Crystal	Space group	System	Theory	DOS near EF (about ±0.2 eV) [states/eV per atom]
Se4 Te1 V1	P-1, no. 2	atomically thin sheet, 2 layers	r2SCAN+D3(BJ)	0.338